Simulation summary

As_P in trigonal molybdenum phosphide in P3m1 (1 in every 18 substituted) was studied in rev-vdW-DF2, where its mean density of states in a window of roughly ±0.4 eV centred on E_F equals 0.384 states/eV per atom.

Within DFT (PBEsol), Si_Al (4-fold site) in tetragonal Al₄Ba in I4/mmm (doped with 3.12% silicon) is found to have a mean density of states in a window of roughly ±0.4 eV centred on E_F of 0.298 states/eV per atom.